compound; space group; theory; mean electron mass [m_e]
IrF3; Fd-3m; r2SCAN meta-GGA; 4.80
BaScHO2; P3221; r2SCAN meta-GGA; 1.90
Ca2Zr7O16; R-3; r2SCAN meta-GGA; 4.20
K2CaYbSb2; P-4m2; r²SCAN+rVV10; 0.67
CrN6H18I7; C2/m; r²SCAN+U+rVV10; 4.00
LiBaCeTe3; Cmcm; r²SCAN+rVV10; 0.63
BaRuCl6; C2/c; r²SCAN+rVV10; 25.00
CaMn3Br8; R-3m; r²SCAN+U+rVV10; 2.10
Sr3Ga2(SeO3)6; R-3c; r2SCAN meta-GGA; 1.80
NaAc(CN2)2; I422; r2SCAN meta-GGA; 0.81
SrZnMnF6; P312; r²SCAN+U; 0.54
CaPuO2Br; P2_1/m; r2SCAN meta-GGA; 5.90
Sr2MnMoO6; I4/m; r²SCAN+U; 2.70
K2MgSi4O10; P-1; r2SCAN meta-GGA; 0.52
K2ScPuO6; Fm-3m; r2SCAN meta-GGA; 8.50
Tl2NpO2Cl4; C2/m; r²SCAN+rVV10; 8.00